Computed values

compound; space group; case; theory; remark; result
Si(100)-(2×1) with coadsorbed NH2 and H (one pair per dimer, all NH2 along one edge of the dimer row); -; "band of the antisymmetric Hf-N stretch of N bonded to two C and Hf (mixed with the rock of CH3 bonded to C; rock of CH3 bonded to N; one mode per cell) at the reacting site after the step N-H* + Hf(NEtMe)4 → N-Hf(NEtMe)3* + HNEtMe, simulation cell of 1.2 nm²"; rev-vdW-DF2; "not checked against measurements; the product may have lower forms"; infrared intensity per cell for polarization perpendicular to the surface 3.8 km/mol
BaTiO3–CaTiO3 perovskite superlattice with (111) orientation; -; 1 and 1 cation planes in turn, stress-free, space group R3; r2SCAN+rVV10; not checked against measurements; maximum displacement of oxygen atoms from their ideal sites 0.29 angstrom
(111) face of TiN with NH filling all positions of the missing next nitrogen layer; -; "surface Ti atom (bonded to 3 N, and to F of the adsorbate; 0.7 Å above the adsorbate-free surface's top heavy atom) beside reacted NF3 (split into F2HN (with H from the slab, with no bond to the surface) and F (on Ti)), θ = 1.08 nm⁻²"; RPBE ΔSCF on r2SCAN+rVV10 geometries; "its lab check passed, but had no case like this; an idealized termination; other products may be lower"; Ti 2p3/2 chemical shift referenced to the substrate's own Ti 2p3/2 line 0.85 eV
wurtzite zinc(II) oxide; P63mc, No. 186; substitutional S on the O site neighboring the O vacancy (SO–VO), charge +1, spin 1/2, about Cs symmetry, nucleus: O with 4 Zn at 1.93 to 1.99 Å, 3.49 Å from the atom with the most spin, mean of 2 alike; DFT-HSE06; this charge is never the stable one; "isotropic ¹⁷O hyperfine constant A_iso -21.5 MHz; uniaxial hyperfine constant b of the oxygen-17 nucleus (A∥ = a + 2b) -5.41 MHz; eQV_zz/h at the ¹⁷O nucleus -0.93 MHz; asymmetry parameter of the electric-field-gradient (EFG) tensor 0.44; net unpaired spin inside the atomic Voronoi polyhedron 0.035 electrons; l = 0 projected spin population in the atom's PAW sphere 0.003 electrons"
α-cristobalite SiO2 (101) with silanol number αOH = 4.9 nm⁻² (single silanols); -; "surface O atom (bonded to Si, and to In of the adsorbate; 0.3 Å below the adsorbate-free surface's top heavy atom) beside the adsorbed product of the step O-InMe2* → O-In(CH2)* + CH4 (earlier: InMe3 binds at O-H and loses Me as CH4), θ = 0.61 nm⁻²"; HSE06 ΔSCF on r2SCAN+rVV10 geometries; "its lab check passed, but had no case like this; the product may have lower forms"; "binding energy Eb of the oxygen 1s level with respect to the vacuum level of the surface without adsorbates (calibrated to one measured line) 536.54 eV; O 1s chemical shift referenced to the substrate's own O 1s line -1.42 eV"
amorphous Al2O3 surface model (OH coverage = 7.2 nm⁻²); -; band of the O-H stretch of hydrogen-bonded OH bonded to three Al (one mode per cell) at the reacting site before the step O-H* + HfCl4 → O-HfCl3* + HCl, simulation cell of 1.1 nm²; rev-vdW-DF2; "one small patch, and a learned potential made the glass; other bonds also changed, which the equation doesn't show"; bond length averaged over the stretching bonds 1.069 angstrom
MoO2Br2_ads + H_ads → MoO2Br_ads + HBr_ads on the Si-terminated tetragonal MoSi2(112) surface pre-covered by 7.3 hydrogen atoms per square nanometre; -; A = 1.24 nm²; rev-vdW-DF2; "the surface itself rearranges; the layer rearranges into a higher form than its reference, and a lower one may exist"; "breaking Mo-Br bond distance at the TS 5.01 angstrom; transition-state Br–H distance for the bond being formed 1.44 angstrom; imaginary frequency of the transition state (magnitude, rigid slab) 16 cm⁻¹; net Bader charge of the adsorbate at the transition state -2.65 e; ZPE correction to Ea,fwd -0.06 eV"
substrate-free HfO2 film with a thickness of 8 cation layers, cut parallel to the (101) plane of the polar Pca21 crystal; -; polar axis [001], HF-covered surfaces (3 HF/36 Å² each); r2SCAN+rVV10; "the same calculation in HSE06 missed its lab check; it may have no barrier to the lower form; sensitive to the arrangement of H; only metastable; the k-mesh can miss a band edge"; IE from the bulk valence band edge (P⁺ face) 5.90 eV
SiH4* → SiH3* + H* on Ru/Si-terminated RuSi(110) (CsCl-type) with 14.4 Si per nm² already adsorbed; -; A = 0.97 nm²; harmonic transition-state theory on r2SCAN+rVV10//rev-vdW-DF2; "the same calculation in rev-vdW-DF2 missed its lab check on clean surfaces' barriers; the surface itself rearranges"; "log10 kf(200 °C) in s⁻¹ 2.2; log10 kf(300 °C) in s⁻¹ 3.7; log10 kf(400 °C) in s⁻¹ 4.8; log10 of the reverse reaction rate per site in s⁻¹ at unit coverages and 300 °C 1.2; log10 of the reaction probability per gas-surface collision at 300 °C -8.4"
SiH3 adsorbed on Si-terminated MnP-type RhSi(011) (axes b < a < c) precovered with 20.2 Rh per nm²; -; 1.58 nm² cell; rev-vdW-DF2; -; "smallest bond length between Si of the adsorbate and Rh of the surface 2.31 angstrom; smallest bond length between H of the adsorbate and Rh of the surface 1.66 angstrom; maximum Si-H bond length within the adsorbate 1.83 angstrom"
cubic yttria; -; substitutional Al on the Y site neighboring the O vacancy (AlY–VO), charge +1, C1 symmetry, local vibrational mode: the only one, mainly a stretch of O-Al; HSE06 at r2SCAN's lattice; "its lab check passed, but had no case like this; may lie within the host's longitudinal optical band"; harmonic wavenumber 641 cm⁻¹
reaction Co(Cp)* + H* → Co* + CpH* on Co/Si-terminated CoSi2(110); -; -; rev-vdW-DF2; this method puts whole depositions too far uphill; ΔE of reaction with adsorbates at infinite separation -0.64 eV
AbbA BccB stacking of GaSe-type Ga2SSe (S-Ga-Ga-Se from the bottom) on GaSe-type Ga2SSe (Se-Ga-Ga-S from the bottom); -; stacking order: bottom → top, anions: uppercase; rev-vdW-DF2; not checked against measurements; "VBM relative to the vacuum level above -5.777 eV; conduction band edge Ec relative to the vacuum level on the upper side -4.113 eV"
O vacancy with 2 neighboring O replaced by 2 N, near the a-Al2O3/a-SiO2 interface; -; 1.2 Å from interface 1 on the amorphous Al2O3 side; TASK; "one site in one model; one charge is only metastable; the glass itself may hold the carrier; the same calculation in HSE06 missed its lab check"; +3/+2 CTL referenced to the VBM of amorphous Al2O3 -0.87 eV
wurtzite aluminum nitride; P63mc, No. 186; substitutional B on the Al site neighboring substitutional Ge on the Al site (BAl–GeAl), charge state -1; DFT-r2SCAN; -; net atomic charge from Bader analysis for one N atom 4.4 Å from the center of the defect -2.41 e
CoSi; P213; free-standing 1.1 nm thick (100) film, 20 atomic layers, both faces Co/Si-terminated and cut 0.87 Å above the next Co/Si layer, with 5.2 Cl atoms/nm² adsorbed in an ordered layer on the top face, 300 K, current along the less conductive in-plane <100> axis; PBEsol + non-self-consistent spin-orbit coupling on rescaled r2SCAN geometries; "not checked against measurements; functionals differ widely on its moments"; "ballistic conductance per unit width for a Fermi level shift of -0.2 eV 3.22 G₀/nm; ballistic conductance per unit width for a Fermi level shift of -0.1 eV 3.39 G₀/nm; ballistic conductance per unit width for a Fermi level shift of +0.1 eV 3.13 G₀/nm; ballistic conductance per unit width for a Fermi level shift of +0.2 eV 2.51 G₀/nm"